the system of one He atom and an unsupported 1H-MoSe₂ monolayer with one vacant Se site in its upper face was studied in HSE06-D3(BJ) on r2SCAN+rVV10 geometries (remark: r2SCAN+rVV10 missed its lab check on the few such cases measured; partly strain, at r2SCAN+rVV10's lattice constant), where its energy at the translocation transition state relative to the isolated gas species and membrane equals 4.52 eV and its penetration barrier from the upper-side physisorption minimum equals 4.56 eV.